DFT results

A neutral Zr vacancy in Zr2CuSe4 in I41/amd (28-atom cell) was studied in GGA-PBEsol, where its average outward movement of the atoms coordinating the defect site equals -0.029 Å and its largest displacement magnitude among host-lattice atoms equals 0.149 Å. Within r²SCAN, the neutral Ge vacancy ($\mathrm{V_{Ge}}$) in GeSnO$_{4}$ in Cmmm (24-site supercell) is found to have an average outward movement of the atoms coordinating the defect site of 0.153 Å and a largest displacement magnitude among host-lattice atoms of 0.248 Å. A neutral Lu antisite on the Re site ($\mathrm{Lu_{Re}}$) in AlNiReLu in F$\bar{4}$3m (32-site supercell) was studied in GGA-PBEsol, where its average outward movement of the atoms coordinating the defect site equals 0.173 Å and its largest displacement magnitude among host-lattice atoms equals 0.203 Å. A neutral Ag antisite on the Cu site ($\mathrm{Ag_{Cu}}$) (site 4 of 4) in Cu$_{7}$AgO$_{4}$ in C2/m (36-site supercell) was studied in GGA-PBEsol, where its average outward movement of the atoms coordinating the defect site equals 0.232 Å and its largest displacement magnitude among host-lattice atoms equals 0.233 Å.